Calculated properties

compound & space group & method & result & lab value \\
\hline
Au1 Cu2 La1 & Cmcm, no. 63 & r2SCAN meta-GGA & a-axis lattice constant 4.516 Å; b-axis length 10.31 Å; unit cell dimension c 6.626 Å; ρ 9.972 g/cc; avg. NN distance r$_{NN}$ 2.668 Å; average distance from Cu to its 5 nearest neighbors 2.644 Å & - \\
HP-Bi$_2$O$_3$ & - & DFT-LDA & calculated largest energy gap near the Fermi level 1.511 eV; calculated E$_{gap}$ (HOMO-LUMO) 1.511 eV & Bi2O3 (P21/c): band gap = 2.8 eV (approximate) \\